Task: estimate the PBEsol result for CsIF6 [R-3m].
Answer: average electron effective mass 2.31 m₀

Q: What does HSE06 give for In₅Ga₂AlN₈ [#156]?
A: The calculated direct gap Eg,dir is 1.234 eV.

Task: estimate the TPSS result for PtPd₆Au [#123].
Answer: average DOS within approximately ±0.2 eV of the Fermi level 1.887 states/eV per atom

Q: What does r2SCAN give for AgCuBrI [P3m1] (remark: without LO-TO splitting)?
A: The maximum zone-center phonon frequency (no LO-TO splitting) is 153 cm-1.